First-principles data

At the the learned potential PET-MAD, at its own relaxed structure and not DFT's level, NaRu₂Si₂ in I4/mmm, #139 shows a volume, as a learned potential alone relaxes it of 16.35 Å³ per atom, a formation energy, as a learned potential alone relaxes it of -0.371 eV per atom and an energy above rivals, as a learned potential alone relaxes it of 157 meV per atom.
At the DFT (r2SCAN) level, Zn₂GaB₃S₈ in P-4, #81 shows a volume of 17 Å³/atom.